Simulation summary

At the GGA-PBEsol level, a (10-10) slab of Ti2Cu3Si [P6_3/mmc, #194] (4.2 Å slab) shows an E_vac − EF of 4.12 eV.
At the r²SCAN level, a (110) slab of SrY2Ni4Ga2 [C2/m, #12] (7.6 Å slab) shows an E_vac − EF of 3.36 eV.